Calculated properties

Within DFT-r2SCAN, the AuCu<sub>3</sub>/zinc selenide (001) metal-semiconductor junction is found to have an interfacial energy γ of 1.05 J m-2.